aqueous equilibrium [MoO(O2)2(OH)]⁻ + H2O2 ⇌ [MoO(HO2)(O2)2(H2O)]⁻, ligand, in any protonation state: peroxide by PBE0-D3(BJ)/SMD//B3LYP-D4 with no outer waters (remark: not checked against measurements, and ωB97M-V/SMD's mean absolute error on binding constants is 8.1 log units) → log10 of the equilibrium constant at 25 °C -2.1